Simulation summary

Formula, System, Functional, Remark, Result
cluster of 4 Sb atoms on a MoSe2 monolayer, "lowest-energy geometry found, no chemical reaction with the support", GGA-PBEsol, the same calculation in r2SCAN+rVV10 missed its lab check, binding energy per atom against isolated adatoms (positive if bound) 2.36 eV; energy to detach one atom as an isolated adatom 3.84 eV; binding energy per atom against free atoms (positive if bound) 2.70 eV; energy to split into adsorbed clusters of 2 and 2 atoms 3.36 eV
a 2-atom Ag cluster on β-Si3N4(10-10) with 4.5 NH2 and 4.5 NH per nm², "lowest form found, unreacted with the surface", GGA-PBEsol, the same calculation in r2SCAN+rVV10 missed its lab check; may include a change of the surface itself, binding energy per atom against isolated adatoms (positive if bound) 1.21 eV; energy to detach one atom as an isolated adatom 2.41 eV; energy per atom relative to the bulk metal 1.34 eV; binding energy per atom against free atoms (positive if bound) 1.75 eV